Computed values

S (P3_221) / HSE06 / computed largest energy gap near the Fermi level: 3.683 eV / computed energy of the lowest unoccupied state relative to the highest occupied state: 3.683 eV; vs measured: S (native sulfur, Fddd): band gap 2.6 eV (approximate)
BiGe2SbTe5 (R3m), neutral F interstitial defect, 36 atoms per supercell / LDA / computed largest energy gap near the Fermi level: 0.278 eV / computed energy of the lowest unoccupied state relative to the highest occupied state: 0.000 eV